When calcium orthostannate (Ca₂SnO₄) (Pbam, #55) is calculated with HSE06, the maximum distance from Ca to its first-shell neighbors is 2.786 angstrom.